Task: estimate the ωB97X-D3(BJ) result for the bimolecular gas-phase abstraction [Cu(dmap)2] + H → [Cu(CH3N(CH2)CH2CH(CH3)O)(dmap)] + H2 (dmap: 1-dimethylamino-2-propoxide).
Answer: q_Cu (Hirshfeld, product 1) 0.50 e, newly formed H–H bond length in the second product 0.76 Å and MBO(H–H) for the new bond in product 2 1.00

Q: What does ωB97X-D3(BJ) give for the gas-phase abstraction Cu(acac)2 + OH → Cu(CH3C(O)CHC(CH2)O)(acac) + H2O (acac: acetylacetonate)?
A: The q_Cu (Hirshfeld, product 1) is 0.65 e, the O–H internuclear separation for the new bond in the second-listed product is 0.96 Å, the Mayer bond order of the second product's new oxygen–hydrogen bond is 1.00 and the O Hirshfeld charge (product 2) is -0.33 e.